When C2H3N (space group P21/c) (at 3 GPa) is calculated with r2SCAN+D3(BJ)-ATM, the reciprocal of the direction-averaged inverse hole effective mass is 3.097 mₑ.